Computed values

| Compound | System | Method | Remark | ⁶⁹Ga A-tensor eigenvalue of least magnitude [MHz] | ⁶⁹Ga A-tensor eigenvalue of intermediate magnitude [MHz] | ⁶⁹Ga principal hyperfine coupling constant (largest in magnitude) [MHz] |
|---|---|---|---|---|---|---|
| gallium(III) nitride | F–Fe defect pair (F(N)–Fe(Ga)), charge +2, spin 5/2, about Cs symmetry, nucleus: Ga with 4 N at 1.93 to 1.96 Å, 3.2 Å from the atom with the most spin, mean of 2 alike, the lower in isotropic coupling's size of 2 such | HSE06 | the isotropic part lacks core polarization | 5.20 | 5.85 | 9.53 |
| gallium(III) arsenide | Fe interstitial defect, charge +2, spin 2, about C3v symmetry, nucleus: Ga with 4 As at 2.43 to 2.54 Å and 1 Fe at 2.86 Å, 2.86 Å from the atom with the most spin, mean of 3 alike | HSE06 | the isotropic part lacks core polarization | -0.44 | 0.64 | 6.80 |
| β-gallia | Li–N defect pair (Li(Ga)–N(O)), charge +1, spin 1, on the Ga site with 4 O at a mean 1.84 Å and the O site with 3 Ga at a mean 1.91 Å, about C1 symmetry, nucleus: Ga with 5 O at 1.92 to 2.04 Å and 1 N at 2.20 Å, 2.2 Å from the atom with the most spin | HSE06 | the isotropic part lacks core polarization | 28.2 | 28.9 | 53.0 |